* bare NiSi(010), in the setting Pnma, whose b is the shortest axis, surface Ni atom (bonded to 3 Si, and to O of the adsorbate; level with the adsorbate-free surface's top heavy atom; one of 2 alike) beside reacted O3 (split into O (on Si) and 2 × O (on Ni and Si)), coverage 0.89 per nm²: r²SCAN+rVV10 (remark: the thin slab distorts; the surface is metastable, as it has a lower form; other products may be lower) shortest bond length Ni-Si 2.22 Å, longest bond length Ni-Si 2.26 Å, bond length Ni-O (to the adsorbate) 1.94 Å